- Si-Si bond cleavage in SiH₂(OH)-SiH₂OH (a cluster model of silicon) by HF₂⁻ in aqueous solution, 3 extra explicit H2O, [etchant] = 1 M, associative pathway: ωB97M-V/SMD//B3LYP-D4 (remark: this method missed its lab check) ΔG of the reactant complex vs. separated reactants (25 °C) 13.4 kJ/mol, G(TS1) − ΣG(isolated reactants) at 25 °C (Si–F bond formation and 2 H transfers) 47.1 kJ/mol, Gibbs free energy at 25 °C of adduct intermediate Int1 referenced to the infinitely separated reactants 24.3 kJ/mol, Gibbs energy change from the separated reactants to transition state 2 (Si–Si bond scission) at 25 °C 67.6 kJ/mol, second-intermediate free energy referenced to the free reactants (bond broken, entering group bonded to the centre, 25 °C) 50.9 kJ/mol, ΔG of the product complex vs. separated reactants (25 °C) -132.3 kJ/mol